transition-state theory on ωB97M-V//r²SCAN+rVV10 run on amorphous Si3N4 with 4.3 NH2 and 4.3 NH per nm², bis(2,4-dimethylpentadienyl)ruthenium adsorbed on a full inhibitor layer of acetic acid (bound by AcOH + NH2* → C2H3O2* + NH3; 4.3 per nm²), less one molecule per cell,, 1.16 nm² cell, gas at 10 Pa (remark: not checked against measurements; one patch of a glass that a learned potential made; the slab has a lower form; with estimated vibrations) finished: log10 θeq of the intact molecule at 250 °C, neglecting reactions = -5.6
transition-state theory on rev-vdW-DF2//r²SCAN+rVV10 run on bare (100) face of TiN, hexamethyldisilazane adsorbed, supercell area 1.16 nm², p_gas = 10 Pa (remark: not checked against measurements) finished: log10 θeq of the intact molecule at 250 °C, neglecting reactions = -7.8
transition-state theory on rev-vdW-DF2//r²SCAN+rVV10 run on amorphous Al2O3 surface bearing 7.2 OH groups per nm², MoCl5 adsorbed on a full inhibitor layer of butylphosphonic acid (bound by BuPO3H2 + OH* → PC4H10O3* + H2O; 5.4 per nm²), less one molecule per cell,, supercell area 1.11 nm², p_gas = 10 Pa (remark: not checked against measurements; one patch of a glass that a learned potential made; the reference layer relaxed to a lower form; the slab has a lower form; with estimated vibrations) finished: log10 θeq of the intact molecule at 400 °C, neglecting reactions = -7.0
transition-state theory on rev-vdW-DF2//r²SCAN+rVV10 run on bare (110) face of tungsten, HfI4 adsorbed on a full inhibitor layer of butanethiol (bound by BuSH → C4H9* + S* + ½ H2; 2.7 per nm²), supercell area 1.48 nm², p_gas = 10 Pa (remark: not checked against measurements; with estimated vibrations) finished: log10 θeq of the intact molecule at 250 °C, neglecting reactions = -9.0
transition-state theory on HSE06-D3(BJ)//r²SCAN+rVV10 run on amorphous SiO2 surface bearing 4.1 OH groups per nm², tricarbonyl(cycloheptatriene)molybdenum adsorbed on a full inhibitor layer of acetic acid (bound by AcOH + OH* → C2H3O2* + H2O; 3.4 per nm²), supercell area 1.45 nm², p_gas = 10 Pa (remark: not checked against measurements; one patch of a glass that a learned potential made; the slab has a lower form; with estimated vibrations) finished: log10 θeq of the intact molecule at 250 °C, neglecting reactions = -7.4
transition-state theory on r²SCAN+rVV10 run on bare (110) face of molybdenum, HfCl4 adsorbed on a full inhibitor layer of butanal (bound by butanal → C4H7O* + ½ H2; 5.9 per nm²), supercell area 1.54 nm², p_gas = 10 Pa (remark: not checked against measurements; with estimated vibrations) finished: log10 θeq of the intact molecule at 250 °C, neglecting reactions = -8.6
transition-state theory on r²SCAN+rVV10 run on bare (0001) face of ruthenium, (1-ethyl-1,4-cyclohexadiene)(ethylbenzene)ruthenium adsorbed on a full inhibitor layer of butanal (bound by butanal → C4H7O* + ½ H2; 3.8 per nm²), less one molecule per cell,, supercell area 1.57 nm², p_gas = 10 Pa (remark: not checked against measurements; with estimated vibrations) finished: log10 θeq of the intact molecule at 250 °C, neglecting reactions = -6.7
transition-state theory on rev-vdW-DF2//r²SCAN+rVV10 run on bare Cu(111), tetrakis(dimethylamido)hafnium adsorbed on a full inhibitor layer of pyridine (bound by pyridine → C5H4N* + ½ H2; 4.7 per nm²), less one molecule per cell,, 1.48 nm² cell, gas at 10 Pa (remark: not checked against measurements; with estimated vibrations) finished: log10 θeq of the intact molecule at 250 °C, neglecting reactions = -8.6
transition-state theory on rev-vdW-DF2//r²SCAN+rVV10 run on Cl-covered m-HfO2(-111) (terminal: 2.3 nm⁻², bridging: 6.9 nm⁻²), MoCl5 adsorbed, supercell area 1.31 nm², p_gas = 10 Pa (remark: not checked against measurements; includes the strain of a crowded layer) finished: log10 θeq of the intact molecule at 250 °C, neglecting reactions = -9.5